Simulation summary

- Pb2TeI2 (P-3m1), carriers: electrons: a calculation of masses (PBEsol's bands fitted to HSE06's, with spin-orbit coupling) m_e* (HSE06, lightest direction) 0.14 m_0, m_e* (HSE06, heaviest direction) 5.03 m_0, electron density-of-states effective mass (HSE06) 0.36 m_0, assured electron DOS mass m_de calculated with the HSE06 hybrid functional 0.36 m_0, HSE06 Fermi surface complexity factor for electrons 2.2, assured N_v*K* for electrons (HSE06) 2.2
- petedunnite (ZnCaSi2O6), carriers: electrons: a calculation of masses (PBEsol's bands fitted to HSE06's, without spin-orbit coupling) m_e* (HSE06, lightest direction) 0.41 m_0, m_e* (HSE06, heaviest direction) 0.43 m_0, electron density-of-states effective mass (HSE06) 0.41 m_0, assured electron DOS mass m_de calculated with the HSE06 hybrid functional 0.41 m_0, HSE06 Fermi surface complexity factor for electrons 1.0, assured N_v*K* for electrons (HSE06) 1.0
- BeGeN2 (Pmc21, No. 26), carriers: electrons: a calculation of masses (PBEsol's bands fitted to HSE06's, without spin-orbit coupling) m_e* (HSE06, lightest direction) 0.26 m_0, m_e* (HSE06, heaviest direction) 0.38 m_0, electron density-of-states effective mass (HSE06) 0.31 m_0, assured electron DOS mass m_de calculated with the HSE06 hybrid functional 0.31 m_0, HSE06 Fermi surface complexity factor for electrons 1.0, assured N_v*K* for electrons (HSE06) 1.0
- Sr3PbS4 (I4/mmm), carriers: both: a calculation of masses (PBEsol's bands fitted to HSE06's, with spin-orbit coupling) m_e* (HSE06, lightest direction) 0.15 m_0, m_e* (HSE06, heaviest direction) 16.76 m_0, electron density-of-states effective mass (HSE06) 0.75 m_0, assured electron DOS mass m_de calculated with the HSE06 hybrid functional 0.75 m_0, HSE06 Fermi surface complexity factor for electrons 6.2, assured N_v*K* for electrons (HSE06) 6.2
- AlSiTe3 (P-31m, No. 162), carriers: electrons: a calculation of masses (PBEsol's bands fitted to HSE06's, with spin-orbit coupling) m_e* (HSE06, lightest direction) 0.46 m_0, m_e* (HSE06, heaviest direction) 0.57 m_0, electron density-of-states effective mass (HSE06) 1.26 m_0, assured electron DOS mass m_de calculated with the HSE06 hybrid functional 0.56 m_0, HSE06 Fermi surface complexity factor for electrons 4.1, assured N_v*K* for electrons (HSE06) 1.3
- ordered inverse spinel dizinc stannate (P4122, No. 91), carriers: electrons: HSE m_e* (HSE06, lightest direction) 0.26 m_0, m_e* (HSE06, heaviest direction) 0.27 m_0, electron density-of-states effective mass (HSE06) 0.26 m_0, assured electron DOS mass m_de calculated with the HSE06 hybrid functional 0.26 m_0, HSE06 Fermi surface complexity factor for electrons 1.0, assured N_v*K* for electrons (HSE06) 1.0
- Au3RbSe2 (P-3m1, No. 164), carriers: electrons: a calculation of masses (PBEsol's bands fitted to HSE06's, with spin-orbit coupling) m_e* (HSE06, lightest direction) 0.35 m_0, m_e* (HSE06, heaviest direction) 1.06 m_0, electron density-of-states effective mass (HSE06) 0.69 m_0, assured electron DOS mass m_de calculated with the HSE06 hybrid functional 0.69 m_0, HSE06 Fermi surface complexity factor for electrons 1.9, assured N_v*K* for electrons (HSE06) 1.9
- LuBa2SbO6 (Fm-3m, No. 225), carriers: electrons: a calculation of masses (PBEsol's bands fitted to HSE06's, without spin-orbit coupling) m_e* (HSE06, lightest direction) 0.36 m_0, m_e* (HSE06, heaviest direction) 0.36 m_0, electron density-of-states effective mass (HSE06) 0.35 m_0, assured electron DOS mass m_de calculated with the HSE06 hybrid functional 0.35 m_0, HSE06 Fermi surface complexity factor for electrons 1.0, assured N_v*K* for electrons (HSE06) 1.0
- ZnYAsO (P4/nmm, No. 129), carriers: electrons: a calculation of masses (PBEsol's bands fitted to HSE06's, with spin-orbit coupling) m_e* (HSE06, lightest direction) 0.35 m_0, m_e* (HSE06, heaviest direction) 1.24 m_0, electron density-of-states effective mass (HSE06) 0.50 m_0, assured electron DOS mass m_de calculated with the HSE06 hybrid functional 0.41 m_0, HSE06 Fermi surface complexity factor for electrons 1.1, assured N_v*K* for electrons (HSE06) 1.1
- ZnPbGeSe4 (I222, No. 23), carriers: electrons: a calculation of masses (PBEsol's bands fitted to HSE06's, with spin-orbit coupling) m_e* (HSE06, lightest direction) 0.22 m_0, m_e* (HSE06, heaviest direction) 0.29 m_0, electron density-of-states effective mass (HSE06) 0.23 m_0, assured electron DOS mass m_de calculated with the HSE06 hybrid functional 0.23 m_0, HSE06 Fermi surface complexity factor for electrons 0.9, assured N_v*K* for electrons (HSE06) 0.9